r²SCAN+rVV10 gives Cs₂CaScBr₆ (No. 187) a net spin moment of 0.00 μ_B/atom.
GGA-PBE gives Ni6SiAs2 (P-62m) a net spin moment of 0.00 μ_B/atom.
r²SCAN+rVV10 gives Ir₃SbS₄ (No. 9) an E_form of -0.46 eV atom⁻¹.
r²SCAN gives EuAg₄Sb₂ (No. 166) a crystal density of 8.62 g/cm3, a decomposition energy (negative if stable) of 4 meV per atom, a cohesive energy of 3.05 eV atom⁻¹ and a D(E_F) of 0.24 per eV per atom.
GGA-PBE predicts that Li₂SrSi₂ (No. 139) has a crystal density of 2.47 g/cm3, a decomposition energy (negative if stable) of 57 meV per atom, a cohesive energy of 3.10 eV atom⁻¹ and a D(E_F) of 0.39 per eV per atom.
HSE predicts that diopside (CaMgSi2O6) (C2/c) has a calculated bandgap of 7.01 eV.
r²SCAN+U gives Sr₂FeOsO₆ (No. 123) a net spin moment of 0.00 μ_B/atom.
r²SCAN+rVV10 predicts that Gd₂GeI₂ (No. 164) has a highest magnetic moment on any atom of 7.06 Bohr magnetons, a magnetization of 0.00 T and a ferromagnetic stabilization energy relative to the lowest competing magnetic order of -14 meV per magnetic atom.